Task: estimate the HSE06 on r²SCAN geometries result for an O atom (bonded to 4 Ga at 1.91 to 2.07 Å) in amorphous ternary oxide containing indium and gallium in a mole ratio of 1 to 5 (no defects, quench #7) (remark: such values missed their lab check; a learned potential made the glass).
Answer: ¹⁷O QCC (C_Q) 3.01 MHz

Q: What does HSE06 on r²SCAN geometries give for an O atom (bonded to 2 In and 2 Zn at 1.97 to 2.20 Å) in amorphous ternary oxide containing indium and zinc in a mole ratio of 1 to 1 (no defects, quench #7) (remark: such values missed their lab check; a learned potential made the glass)?
A: The ¹⁷O QCC (C_Q) is -2.23 MHz.

Task: estimate the DFT-r2SCAN result for an O atom (bonded to 1 In and 2 Ga; 3.14 Å from the defect) at an O vacancy (charge 0; the missing O was bonded to 2 Ga and 1 Zn; nearest metals Zn at 1.3 Å, Ga at 1.5 Å, Ga at 2.9 Å, Ga at 3.2 Å and Ga at 3.3 Å) in a-InGaZnO (In:Ga:Zn = 1:4:1) (remark: such values missed their lab check; a learned potential made the glass; the sign means little, as η is near 1).
Answer: ¹⁷O QCC (C_Q) 3.69 MHz and EFG asymmetry parameter η 1

Q: What does LAK on r²SCAN geometries give for an O atom (bonded to 1 Ga and 2 Zn; 3.14 Å from the defect) at an O vacancy holding one H (charge +1; as H on metal; the missing O was bonded to 1 Ga and 3 Zn; nearest metals Ga at 1.8 Å, Zn at 2.1 Å, Zn at 2.6 Å, Zn at 2.8 Å and Ga at 3.2 Å) in amorphous ternary oxide containing gallium and zinc in a mole ratio of 1 to 5 (remark: such values missed their lab check; a learned potential made the glass)?
A: The ¹⁷O QCC (C_Q) is 3.45 MHz.

Task: estimate the LAK on r²SCAN geometries result for an O atom (bonded to 4 In; 2.76 Å from the defect) at an O vacancy (charge 0; the missing O was bonded to 4 In; nearest metals In at 1.7 Å, In at 1.9 Å, In at 2.3 Å, In at 2.4 Å and Ga at 3.5 Å) in amorphous ternary oxide containing indium and gallium in a mole ratio of 2 to 1 (remark: such values missed their lab check; a learned potential made the glass; it may ionize in a larger cell; the sign means little, as η is near 1).
Answer: ¹⁷O QCC (C_Q) -3.17 MHz

Q: What does HSE06 on r²SCAN geometries give for an O atom (bonded to 2 In and 2 Zn; 3.16 Å from the defect) at an O vacancy (charge +2; the missing O was bonded to 2 Ga and 1 Zn; nearest metals Ga at 1.7 Å, Ga at 2.3 Å, Zn at 2.5 Å, Ga at 3.4 Å and Zn at 3.7 Å) in a-InGaZnO (In:Ga:Zn = 2:3:1) (remark: such values missed their lab check; a learned potential made the glass; includes a lasting rearrangement of the glass)?
A: The ¹⁷O QCC (C_Q) is 2.60 MHz.

Task: estimate the DFT-r2SCAN result for an O atom (bonded to 3 Ga; 2.37 Å from the defect) at interstitial H (charge -1; as H on metal; nearest metals Ga at 1.5 Å, Ga at 2.5 Å, Ga at 2.8 Å, Ga at 3.0 Å and Ga at 3.1 Å) in amorphous Ga-Zn oxide (Ga:Zn = 2:1) (remark: such values missed their lab check; a learned potential made the glass; usually not the lowest form at this charge).
Answer: ¹⁷O QCC (C_Q) 5.51 MHz and EFG asymmetry parameter η 0.39

Q: What does DFT-r2SCAN give for an O atom (bonded to 2 In and 1 Ga; 3.43 Å from the defect) at interstitial H (charge -1; as H on metal; nearest metals In at 1.8 Å, In at 2.0 Å, Ga at 3.2 Å, Zn at 3.3 Å and Ga at 3.5 Å) in a-InGaZnO (In:Ga:Zn = 3:1:1) (remark: such values missed their lab check; a learned potential made the glass; usually not the lowest form at this charge)?
A: The ¹⁷O QCC (C_Q) is 3.74 MHz and the EFG asymmetry parameter η is 0.56.

Q: What does HSE06 on r²SCAN geometries give for an O atom (bonded to 1 In, 2 Ga and 1 Zn; 3.23 Å from the defect) at an O vacancy with one H 2.3 Å away (charge +1; as H on metal; the missing O was bonded to 1 In, 1 Ga and 2 Zn; the metals nearest to the vacant site are Ga at 2.0 Å, Zn at 2.2 Å, Zn at 2.4 Å, In at 3.0 Å and Ga at 3.1 Å) in amorphous InGaZnO4 (a-InGaZnO4) (remark: such values missed their lab check; a learned potential made the glass)?
A: The ¹⁷O QCC (C_Q) is -2.74 MHz.

Q: What does DFT-r2SCAN give for an O atom (bonded to 3 In at 2.06 to 2.16 Å) in a-InGaZnO (In:Ga:Zn = 2:1:2) (no defects, quench #7) (remark: such values missed their lab check; a learned potential made the glass)?
A: The ¹⁷O QCC (C_Q) is 4.02 MHz and the EFG asymmetry parameter η is 0.29.

Task: estimate the DFT-r2SCAN result for an O atom (bonded to 1 In and 3 Zn; 3.02 Å from the defect) at interstitial H (charge -1; as a hydroxyl; nearest metals Zn at 2.2 Å, In at 2.4 Å, In at 2.6 Å, Zn at 2.7 Å and Zn at 2.8 Å) in a-InGaZnO (In:Ga:Zn = 2:1:3) (remark: such values missed their lab check; a learned potential made the glass; it may ionize in a larger cell; metals trap two of the electrons, and in HSE06 such forms are almost never as stable as charge +1).
Answer: ¹⁷O QCC (C_Q) 1.56 MHz and EFG asymmetry parameter η 0.73

Task: estimate the DFT-r2SCAN result for an O atom (bonded to 1 In and 3 Zn; 3.13 Å from the defect) at an O vacancy (charge 0; the missing O was bonded to 2 In and 2 Zn; nearest metals In at 1.7 Å, Zn at 1.9 Å, Zn at 2.1 Å, In at 2.9 Å and Zn at 3.2 Å) in amorphous In-Zn oxide (In:Zn = 1:5) (remark: such values missed their lab check; a learned potential made the glass; it may ionize in a larger cell).
Answer: ¹⁷O QCC (C_Q) 1.91 MHz and EFG asymmetry parameter η 0.35